MoI<sub>4</sub> on the (110) surface of molybdenum precovered with 5.3 iodine atoms per nm², supercell area of 1.12 nm² by rev-vdW-DF2 (remark: an adsorbed state may be short-lived) → longest Mo-I bond length within the adsorbate 2.60 Å